Simulation summary

| crystal | symmetry | case | functional | result |
|---|---|---|---|---|
| CaFAt | P4/nmm | 2D slab, 2 layers | LDA | IP 6.12 eV |
| Sr2Pt3AuAs4 | P-4m2 | - | r²SCAN | D(E) averaged from about 0.4 eV below to about 0.4 eV above E_F 0.368 states/eV per atom |